1. Zr3Mo2N5 (R-3m), -1.5% biaxial strain in the (0001) plane: optB88-vdW density of electronic states g(E) within roughly 0.2 eV on either side of the Fermi level 0.458 states/eV per atom
2. NbSbBr (P3m1, no. 156): GGA-PBEsol density of electronic states g(E) within roughly 0.2 eV on either side of the Fermi level 0.653 states/eV per atom, avg. Fermi velocity vF 3.701 10⁵ m/s
3. Al4NPAs2 (Pmm2): PBEsol+D3 density of electronic states g(E) within roughly 0.2 eV on either side of the Fermi level 0.201 states/eV per atom
4. Bi2Sb (C2/m, no. 12), uniaxial [001] strain of +2%: rev-vdW-DF2 (remark: doubtful) density of electronic states g(E) within roughly 0.2 eV on either side of the Fermi level 0.106 states/eV per atom
5. PbSrGe2O6 (P4/mmm, no. 123): WC (remark: doubtful) density of electronic states g(E) within roughly 0.2 eV on either side of the Fermi level 0.033 states/eV per atom
6. La2RuAlO6 (I4/m, no. 87), +1% (001) biaxial strain: revTPSS density of electronic states g(E) within roughly 0.2 eV on either side of the Fermi level 0.387 states/eV per atom, spin polarization around the Fermi energy -94.07 %, maximum atom-resolved spin moment 0.729 μB
7. TaMo (R-3m, no. 166): WC density of electronic states g(E) within roughly 0.2 eV on either side of the Fermi level 0.911 states/eV per atom
8. ZrMoCN (P3m1, no. 156), +3.38% [11-20]/[1-100] shear strain: DFT-LDA density of electronic states g(E) within roughly 0.2 eV on either side of the Fermi level 0.736 states/eV per atom, avg. Fermi velocity vF 3.050 10⁵ m/s
9. rock-salt GeC (Fm-3m, no. 225): r²SCAN density of electronic states g(E) within roughly 0.2 eV on either side of the Fermi level 0.394 states/eV per atom, avg. Fermi velocity vF 7.134 10⁵ m/s, energy relative to the P63mc phase 925.7 meV/atom
10. IrPdSi2 (P21/m, no. 11): DFT-LDA density of electronic states g(E) within roughly 0.2 eV on either side of the Fermi level 0.258 states/eV per atom
11. ZrWN2 (R-3m, no. 166): DFT-LDA density of electronic states g(E) within roughly 0.2 eV on either side of the Fermi level 0.487 states/eV per atom, avg. Fermi velocity vF 6.031 10⁵ m/s
12. CoNi2Al2 (I4/mmm, no. 139): WC density of electronic states g(E) within roughly 0.2 eV on either side of the Fermi level 0.527 states/eV per atom